DFT-r2SCAN predicts that CaTi(PO4)2 [C2/c] has a rigidity modulus of 52.3 GPa, an E of 129 GPa, a Poisson's ratio (μ) of 0.23, a crystallographic density Dx of 3.17 g/cm3, a bulk modulus of 72.5 GPa and an A^U of 0.83.
DFT-r2SCAN gives YAgGe2S6 [C2/c] a hole effective mass at 18 degrees from the crystallographic a direction of 1.3 mₑ, an effective hole mass parallel to b of 3.2 mₑ and an effective hole mass along a direction tilted 18° from the normal to the a–b plane of 3.5 mₑ.
DFT-r2SCAN gives Ca2Ag4Zn3In [P-4m2] an ε″ (interband, 0.5 eV) of 153, an ε″ (interband, 0.75 eV) of 51, an ε″ (interband, 1 eV) of 28, an ε″ (interband, 1.25 eV) of 22, an ε″ (interband, 1.5 eV) of 21 and an ε″ (interband, 2 eV) of 7.3.
DFT-r2SCAN predicts that trigonal ordered CaNi2Ge0.5Si0.5 [P-3m1] has a bulk elastic modulus of 86 GPa.
DFT-r2SCAN predicts that Cs3GaSn4 [Pmmn] has a Vzz(Ga) of 6.62 ×10²¹ V/m², a ηQ(Ga) of 0.32, an absolute value of the nuclear quadrupole coupling constant of gallium of 27.4 MHz and a highest-frequency Ga NQR line of 13.9 MHz.
r2SCAN+U predicts that triclinic Mn3O5F [P-1] has a net spin moment of 1.1 μ_B/atom.
DFT-r2SCAN gives orthorhombic SrPtZn2Ge [Imm2] an occupation n_5d per Pt atom of 9.3, an occupied Pt 5d band center relative to the Fermi level of -3.24 eV, an occupation n_3d per Zn atom of 10, an occupied Zn 3d band center relative to the Fermi level of -7.47 eV, an occupation n_4s per Ge atom of 1.7 and an occupied Ge 4s band center relative to the Fermi level of -8.81 eV.
DFT-r2SCAN gives BiOF [R-3m] a Vzz(Bi) of -34.3 ×10²¹ V/m², a ηQ(Bi) of 0.00, an absolute value of the nuclear quadrupole coupling constant of bismuth of 350 MHz, a highest-frequency Bi NQR line of 58.3 MHz, a Vzz(O) of 1.13 ×10²¹ V/m² and a ηQ(O) of 0.00.